γ-InSe in R3m, Zn_Se (site 2 of 2), 1 in 14 by r²SCAN+rVV10 (remark: doubtful) => substitutional energy 3.30 eV
D022 InPd₃, Tl_In, 1 in 8 by PET-MAD-S 1.6 (machine-learned potential) => substitutional energy 0.96 eV
SeTeW in Pmmn, P_Se, 1 in 8 by rVV10 => substitutional energy 0.91 eV
NiSi₂ in Fm-3m, Re_Ni, 1 in 8 by DFT (PBEsol) => substitutional energy 1.36 eV
HgTe in F-43m, Cl substituting for Te, 1 in 16 by DFT (PBEsol) (remark: doubtful) => substitutional energy -0.15 eV
O₃W in P4/nmm, Mg_W, 1 in 8 by DFT (r2SCAN) (remark: doubtful: two programs disagree under PBEsol) => substitutional energy 8.41 eV
F₆HgRh in R-3, Au_Hg, 1 in 4 by DFT (PBEsol) => substitutional energy 2.08 eV
Ga3Al4P4As3 in R3m, Sb substituting for P (site 2 of 4), 1 in 12 by hybrid DFT (HSE06) (remark: doubtful: it includes the strain energy of another functional's geometry) => substitutional energy 0.90 eV
CoCr₄InSe₈ in I-4m2, P_Se (next to 3 Cr and 1 In), 1 in 16 by DFT (r2SCAN) (remark: doubtful: it includes the strain energy of another functional's geometry) => substitutional energy 0.80 eV
Cd₃MgS₃Se in P1, Bi_Cd (next to 3 S and 1 Se), 1 in 12 by DFT (LDA) (remark: doubtful: it includes the strain energy of another functional's geometry) => substitutional energy 2.26 eV
WC-type BRu, Sb_Ru, 1 in 18 by hybrid DFT (HSE06) => substitutional energy 5.26 eV
AgCuHf₂ in P4mm, Ni_Ag, 1 in 8 by DFT (PBEsol) => substitutional energy -0.30 eV
Ir₅V₃ in Amm2, Ag_Ir (site 2 of 3), 1 in 20 by r²SCAN+SOC (remark: doubtful: it includes the strain energy of another functional's geometry) => substitutional energy 1.99 eV
AlPd₅Sc₂ in Pbam, Pt_Pd (next to 2 Al, 7 Pd and 4 Sc), 1 in 20 by DFT (r2SCAN) => substitutional energy -0.60 eV
antiperovskite InNSc₃, Sr_In, 1 in 8 by DFT (PBEsol) => substitutional energy 5.93 eV
CdHg₂S₃ in Cc, Br_S (site 3 of 3), 1 in 18 by PET-MAD-S 1.6 (machine-learned potential) => substitutional energy -0.56 eV
Hf₂NbS₃Te₃ in P3m1, Sb_Te (site 2 of 3), 1 in 12 by rev-vdW-DF2 (remark: doubtful: it includes the strain energy of another functional's geometry) => substitutional energy 1.13 eV
Mg₂S₄SeZn₃ in I-4m2, P_S (next to 4 Zn), 1 in 12 by MACE-MPA-0 (machine-learned potential) => substitutional energy 1.62 eV
La2BiO2 in I4/mmm, Li substituting for Bi, 1 in 5 by r²SCAN+SOC => substitutional energy 1.44 eV
GaIn₅N₆ in R3, P_N (site 4 of 4), 1 in 12 by PBEsol+D3(BJ) (remark: doubtful: it includes the strain energy of another functional's geometry) => substitutional energy 1.22 eV
Al₆Cu₂Ru in P-3m1, Zn_Cu, 1 in 8 by PET-OMAD-S (machine-learned potential) => substitutional energy 0.38 eV
hexagonal Gd₂O₃, Sc_Gd, 1 in 12 by DFT (PBEsol) => substitutional energy 0.21 eV
Ta2NbIr in P42/mmc, Ag substituting for Ir, 1 in 8 by DFT (PBEsol) => substitutional energy 2.69 eV
beta-O₂Pb in P4₂/mnm, Cu_Pb, 1 in 8 by DFT (PBEsol) => substitutional energy 3.40 eV